We ran DFT-r2SCAN on D022 ZrAl3 [I4/mmm] and found that its r2SCAN square-wire resistivity ρ (w = 8 nm, T = 300 K) is 28.5 μΩ cm. When Heusler Au2ZrIn [Fm-3m, #225] is calculated with DFT-r2SCAN, the r2SCAN square-wire resistivity ρ (w = 8 nm, T = 300 K) is 37.9 μΩ cm. When AcRuGe [P4/nmm] is calculated with DFT-r2SCAN, the r2SCAN square-wire resistivity ρ (w = 8 nm, T = 300 K) is 52.3 μΩ cm. When tetragonal MgCu2Si2 [I4/mmm, #139] is calculated with DFT-r2SCAN, the r2SCAN square-wire resistivity ρ (w = 8 nm, T = 300 K) is 22.2 μΩ cm. When YCuP2 [P21/m] is calculated with DFT-r2SCAN, the r2SCAN square-wire resistivity ρ (w = 8 nm, T = 300 K) is 40.9 μΩ cm. We ran DFT-r2SCAN on rhombohedral Li2CuH [R-3m, #166] and found that its r2SCAN square-wire resistivity ρ (w = 8 nm, T = 300 K) is 15.1 μΩ cm. When rhombohedral Li3CoNi3Al7 [R3m, #160] is calculated with DFT-r2SCAN, the r2SCAN square-wire resistivity ρ (w = 8 nm, T = 300 K) is 19.8 μΩ cm. We ran DFT-r2SCAN on rhombohedral NaLi3O [R3m, #160] and found that its r2SCAN square-wire resistivity ρ (w = 8 nm, T = 300 K) is 18.2 μΩ cm. When CrB-type scandium monosilicide [Cmcm, #63] is calculated with DFT-r2SCAN, the r2SCAN square-wire resistivity ρ (w = 8 nm, T = 300 K) is 13.7 μΩ cm. We ran DFT-r2SCAN on tetragonal TiGeTe [P4/nmm, #129] and found that its r2SCAN square-wire resistivity ρ (w = 8 nm, T = 300 K) is 34.5 μΩ cm. When cubic Li2ZnAl [F-43m, #216] is calculated with DFT-r2SCAN, the r2SCAN square-wire resistivity ρ (w = 8 nm, T = 300 K) is 17.7 μΩ cm. When tetragonal YCoBN [P4/nmm, #129] is calculated with DFT-r2SCAN, the r2SCAN square-wire resistivity ρ (w = 8 nm, T = 300 K) is 52.4 μΩ cm.